Computed values

With RPBE, we obtain for the Cu/O/Cu sandwich with fcc (001) leads and an O coverage of 15.6 atoms/nm² (stacking from bottom to top, close-packed rows parallel) (remark: the same calculation in r2SCAN missed its lab check; an idealized interface; the parted faces rebuild; a lower structure may exist) a work of separation (at the weakest cut) of 0.20 J/m².